DFT results

| Crystal | Case | Method | Remark | Integrated IR intensity of a single line as high as the loss peak, per cell [km/mol] |
|---|---|---|---|---|
| α-cristobalite SiO$_{2}$(101) surface with 4.9 single silanol groups per nm² | loss peak (mostly the B-O stretch of O bonded to B and Si) in the infrared difference spectrum (after less before, reacting groups only, field normal to the surface, 20 cm-1 line width) of the step B-O-H* + HfCl4 → B-O-HfCl3* + HCl (earlier: BCl3 binds at O-H and loses Cl as HCl, then H2O replaces the grafted group's Cl with OH, releasing HCl (twice)), in-plane cell area of 1.6 nm² | r²SCAN+rVV10 | not checked against measurements; the product may have lower forms | 240 |